{"compound": "wurtzite CoO(0001) with 5.7 bridging OH per nm² (a model of cobalt's native oxide) versus amorphous SiO2 with 4.1 OH per nm²", "system": "initial uptake of MoCl5 with no inhibitor, at 10 Pa precursor", "method": "transition-state theory on rev-vdW-DF2//r2SCAN+rVV10 (no better than guessing on published processes)", "remark": "this method missed its lab check on sticking probabilities; first steps on ideal surfaces, not a film's selectivity; one patch of a glass that a learned potential made; the slab has a lower form; this approach missed its lab check on selectivity; this method nearly closes the oxide's gap; uptake on SiO2 may be too low; uptake on oxidised Co may be too high", "log₁₀ of the uptake selectivity ratio, oxidized Co over SiO₂, at 250 °C": 2.0, "log₁₀ of the uptake selectivity ratio, oxidized Co over SiO₂, at 400 °C": 2.5, "log₁₀ of the uptake selectivity ratio, oxidized Co over SiO₂, at 550 °C": 2.8}